We ran r2SCAN+rVV10 on Mg1 N2 Zr1(11-20) surface (No. 166) (d_slab = 4.8 Å) and found that its CBM depth below vacuum is 3.39 eV. We ran RPBE on the (111) surface of vacancy-ordered double perovskite Cs2SnBr6 (Fm-3m) (18.7 Å film) and found that its CBM depth below vacuum is 4.54 eV.